| Crystal | System | Functional | Remark | Result |
|---|---|---|---|---|
| CH3CCH2* → CH3C* + CH2* on the Al/Cu-terminated θ-CuAl2(101) surface | - | RPBE//rev-vdW-DF2 | not checked against measurements | reaction energy E_rxn, non-interacting separate adsorbates 1.02 eV |
| Ge(111) with one H on each top Ge atom | etch step (*Ge)SiCl3 + H(g) → *Ge• + SiHCl3(g) (H• breaking the last Si-Ge back bond, from the Si side), 1.25 nm² cell | HSE06-D3(BJ)//r2SCAN+rVV10 with a ωB97M-V cluster correction | not checked against measurements | reaction energy at infinite separation of both reactants and products -0.90 eV; energy of the adsorbed products relative to the separated reactants, before desorption -1.33 eV; desorption energy of the product molecule 0.43 eV |
| N2O* dissociation to NO* + N* on CH2CHCHCH2/Mo(110) with 1.8 CH2CHCHCH2 species/nm² | 1.12 nm² cell | optB88-vdW//rev-vdW-DF2 | not checked against measurements; the layer rearranges into a higher form than its reference, and a lower one may exist; an adsorbed state may be short-lived; it may split as it lands; the layer rearranges into a lower form than its reference; the layer has a lower arrangement that the search missed | reaction energy E_rxn, non-interacting separate adsorbates -2.25 eV |
| otherwise H-covered 3C-SiC(001)-2×1 | reaction CH3* + H* → CH2* + H2(g) (elimination from an adsorbed fragment; the group's H leaves with the other site's H) at the two atoms of one dimer (Si-CH3 and Si-H), 1.52 nm² cell | r2SCAN+rVV10 | not checked against measurements | pre-desorption reaction energy (to adsorbed products) 3.31 eV |